Simulation summary

PBEsol with Hubbard-I f levels gives EuTe (space group F-43m, #216) a calculated energy gap within Hubbard-I (either gapless or with a 4f level as a gap edge) of 2.2 eV.